{"formula": "Ba2ScTaO6 (barium scandium tantalum oxide)", "sg": "P4/mmm, No. 123", "xc": "DFT-LDA", "wavenumber of the lowest-lying optical phonon at the Brillouin zone centre (negative if imaginary) [cm^-1]": 39.04}
{"formula": "Ca2TiSiO6", "sg": "P4/mmm, No. 123", "xc": "rigid-ion Morse (force field)", "wavenumber of the lowest-lying optical phonon at the Brillouin zone centre (negative if imaginary) [cm^-1]": 135.3}
{"formula": "Pb4C3Ge", "sg": "P-4m2", "xc": "PET-OMAD-S (machine-learned potential)", "wavenumber of the lowest-lying optical phonon at the Brillouin zone centre (negative if imaginary) [cm^-1]": 38.97}
{"formula": "CdHgSSe", "sg": "P3m1", "case": "-0.8% uniaxial strain along [0001]", "xc": "GGA-PBEsol", "wavenumber of the lowest-lying optical phonon at the Brillouin zone centre (negative if imaginary) [cm^-1]": 26.47}
{"formula": "Sn2PbSi (tin lead silicide)", "sg": "P3m1, No. 156", "xc": "PET-MAD-S 1.6 (machine-learned potential)", "wavenumber of the lowest-lying optical phonon at the Brillouin zone centre (negative if imaginary) [cm^-1]": 31.44}
{"formula": "HgBi2", "sg": "P6/mmm", "xc": "DFT-LDA", "wavenumber of the lowest-lying optical phonon at the Brillouin zone centre (negative if imaginary) [cm^-1]": 17.02}
{"formula": "1T-tin diselenide", "xc": "PET-MAD-S 1.6+D3(BJ) (machine-learned potential)", "wavenumber of the lowest-lying optical phonon at the Brillouin zone centre (negative if imaginary) [cm^-1]": 116.9}
{"formula": "BTiN2Cl", "sg": "I-4m2", "case": "on the lattice of BZrN2Cl", "xc": "GGA-PBEsol", "wavenumber of the lowest-lying optical phonon at the Brillouin zone centre (negative if imaginary) [cm^-1]": -120.9}